- bare Mo(110), reaction H2 → H* + H* (dissociative adsorption), 1.12 nm² cell: r2SCAN+rVV10 Bader charge of the reacting Mo atom at the transition state 0.15 e
- bare TiN(100), reaction Mo(cht)(CO)3 → Mo(cht)(CO)2* + CO* (Mo(cht)(CO)3 = tricarbonyl(cycloheptatriene)molybdenum), 1.16 nm² cell: r2SCAN+rVV10 Bader charge of the reacting Mo atom at the transition state 1.32 e, Bader charge of the reacting C atom at the transition state 0.67 e
- monolayer MoS2, with one top S in 16 missing, etch step SF6(g) → F (on 3 Mo) + SF5 (near the surface, with no covalent bond to it), where the SF5 is held as an anion (SF6 breaking its S-F bond), 1.40 nm² cell: r2SCAN+rVV10 (remark: charges from the smooth valence density) Bader charge of the reacting Mo atom at the transition state 1.23 e, Bader charge of the reacting S atom at the transition state 3.27 e, Bader charge of the reacting F atom at the transition state -0.61 e
- OH-terminated α-cristobalite SiO2(101), 4.9 single SiOH/nm², reaction O-MoCl4* + NH3 → O-MoCl3(NH2)* + HCl (co-reactant's ligand exchange; following O-H* + MoCl5 → O-MoCl4* + HCl; the grafted Mo is bonded to one O of the surface), 1.63 nm² cell: r2SCAN+rVV10 Bader charge of the reacting Mo atom at the transition state 2.27 e, Bader charge of the reacting Cl atom at the transition state -0.34 e, Bader charge of the reacting N atom at the transition state -1.16 e, Bader charge of the reacting H atom at the transition state 0.34 e
- pristine Ru(0001) surface, reaction MoF6 → MoF5* + F* (dissociative adsorption), 1.01 nm² cell: r2SCAN+rVV10 Bader charge of the reacting Mo atom at the transition state 2.32 e, Bader charge of the reacting F atom at the transition state -0.66 e
- β-Si3N4(0001) with 6.0 OH and 6.0 NH per nm², carrying the product of O-H* + MoF6 → O-MoF5* + HF, reaction MoF5* + H2 → MoHF4* + HF, 1.50 nm² cell: r2SCAN+rVV10 (remark: the slab has a lower form) Bader charge of the reacting Mo atom at the transition state 3.00 e, Bader charge of the reacting F atom at the transition state -0.65 e
- amorphous Al2O3 with 7.2 OH per nm², reaction O-H* + Mo(NMe2)4 → O-Mo(NMe2)3* + HNMe2 (Mo(NMe2)4 = tetrakis(dimethylamido)molybdenum), 1.11 nm² cell: r2SCAN+rVV10 (remark: a structure isn't fully relaxed; one patch of a glass that a learned potential made; the slab has a lower form) Bader charge of the reacting Mo atom at the transition state 1.89 e, Bader charge of the reacting N atom at the transition state -1.17 e
- hydroxylated rutile SnO2 (110) surface with terminal and bridging OH densities of 4.7 and 4.7 nm⁻² respectively, reaction O-H* + MoO2Cl2 → O-MoO2Cl* + HCl (first ligand exchange), 1.29 nm² cell: r2SCAN+rVV10 (remark: sensitive to the slab's thickness) Bader charge of the reacting Mo atom at the transition state 2.60 e, Bader charge of the reacting Cl atom at the transition state -0.40 e